r2SCAN+rVV10 gives a polar o-phase (Pca21) HfO2 (100) film with 6 layers of metal ions and vacuum on both sides (polar axis c, 1×2 cell, bare, 1 Ba for Hf and 1 O vacancy per 51 Å² cell, dopants in the middle layers) (remark: not checked against measurements) a mean effective coordination number of Ba of 7.0, a mean bond length of Ba of 2.603 Å, a mean Bader charge of Ba of 1.52 e, a shortest distance from Ba to O vacancy of 1.58 Å and a mean change in the bond vectors far from the dopants of 0.05 Å.

r2SCAN+rVV10 predicts that an unsupported (-111) nanosheet comprising 6 cationic layers of m-Hf0.5Zr0.5O2 (P21/c) (Hf–Zr alternating planes, no adsorbates, 1 Ba_Hf + 1 V_O / 44 Å², dopants in cation layer 2 counted from the surface) (remark: not checked against measurements) has a mean effective coordination number of Ba of 9.5, a mean bond length of Ba of 2.737 Å, a mean Bader charge of Ba of 1.56 e, a shortest distance from Ba to O vacancy of 4.06 Å and a mean change in the bond vectors far from the dopants of 0.03 Å.